Computed values

Ta3Mo3N4 (space group Amm2) / PBEsol / rigidity modulus: 186 GPa / elastic modulus: 471 GPa
GdMnCu4 (space group Cmmm) / r²SCAN / rigidity modulus: 48 GPa / elastic modulus: 124 GPa
ordered Ba0.5Sr0.5ZnO2 (space group Amm2, No. 38) / r²SCAN / rigidity modulus: 47 GPa / elastic modulus: 122 GPa
Ta4CoSi (space group Cmme) / r²SCAN / rigidity modulus: 122 GPa / elastic modulus: 311 GPa
NaSc2ZrO2N2 (space group R-3m) / r2SCAN+rVV10 / rigidity modulus: 112 GPa / elastic modulus: 273 GPa
Ba3P2S8 (space group P2_1/c, No. 14) / r2SCAN+rVV10 / rigidity modulus: 20 GPa / elastic modulus: 51 GPa
Ir3Si2 (space group P-3m1) / r²SCAN / rigidity modulus: 115 GPa / elastic modulus: 302 GPa
MoScTc7Zr3 (space group Cm, No. 8) / r²SCAN / rigidity modulus: 37 GPa / elastic modulus: 105 GPa
CuGe2IrTi2 (space group I-42d, No. 122) / r²SCAN / rigidity modulus: 71 GPa / elastic modulus: 185 GPa
Sc2Sn3TeO12 (space group Cmm2) / r²SCAN / rigidity modulus: 95 GPa / elastic modulus: 246 GPa
ordered Mg0.25Zn0.75Se (space group P-43m, No. 215) / r²SCAN / rigidity modulus: 26 GPa / elastic modulus: 67 GPa
C2MoSi (space group R3m, No. 160) / r²SCAN / rigidity modulus: 166 GPa / elastic modulus: 414 GPa
CoGaLiTa (space group F-43m, No. 216) / r2SCAN+rVV10 / rigidity modulus: 108 GPa / elastic modulus: 268 GPa
AsLa4S3 (space group I4/mmm, No. 139) / r²SCAN / rigidity modulus: 44 GPa / elastic modulus: 111 GPa
ordered Cs0.5Na0.5InTe2 (space group P4/mcc, No. 124) / r2SCAN+rVV10 / rigidity modulus: 12 GPa / elastic modulus: 30 GPa
AlAsSeZn (space group P3m1, No. 156) / r²SCAN / rigidity modulus: 37 GPa / elastic modulus: 93 GPa
CoFe2 (space group P-3m1, No. 164) / r²SCAN / rigidity modulus: 104 GPa / elastic modulus: 265 GPa
BeCa2O7Si2 (space group P-42_1m, No. 113) / r²SCAN / rigidity modulus: 67 GPa / elastic modulus: 168 GPa
SrIr2As2 (space group I4/mmm) / r²SCAN / rigidity modulus: 30 GPa / elastic modulus: 83 GPa
AuIn4La (space group Cmcm, No. 63) / r²SCAN / rigidity modulus: 21 GPa / elastic modulus: 58 GPa
Na2BiSbS4 (space group P21/m) / r²SCAN / rigidity modulus: 25 GPa / elastic modulus: 61 GPa
AuBiCu2MgPd (space group Cm, No. 8) / PBEsol / rigidity modulus: 34 GPa / elastic modulus: 94 GPa
Zn2Ga2Te3 (space group I41/amd) / r2SCAN+rVV10 / rigidity modulus: 26 GPa / elastic modulus: 66 GPa
Cs2CuSTe3V (space group P-1, No. 2) / r²SCAN / rigidity modulus: 6 GPa / elastic modulus: 16 GPa
HfMo2O8 (space group P2_13, No. 198) / r²SCAN / rigidity modulus: 32 GPa / elastic modulus: 87 GPa
Li2Ba4SrGa2P4H2S2 (space group P21/c) / r²SCAN / rigidity modulus: 30 GPa / elastic modulus: 74 GPa
Al2As4GeHg (space group I-42m, No. 121) / r2SCAN+rVV10 / rigidity modulus: 38 GPa / elastic modulus: 97 GPa
ordered Sn0.2Ge0.8Se (space group R3m, No. 160) / r2SCAN+rVV10 / rigidity modulus: 25 GPa / elastic modulus: 60 GPa
delafossite CuFeO2 (space group R-3m, No. 166) / r2SCAN+U / rigidity modulus: 53 GPa / elastic modulus: 142 GPa
AlSnF5 (space group C2/m) / r²SCAN / rigidity modulus: 14 GPa / elastic modulus: 35 GPa
FMoO2 (space group P4/mmm, No. 123) / r²SCAN / rigidity modulus: 92 GPa / elastic modulus: 236 GPa
ordered NaCuSe0.5S0.5 (space group P-6m2, No. 187) / r2SCAN+rVV10 / rigidity modulus: 28 GPa / elastic modulus: 70 GPa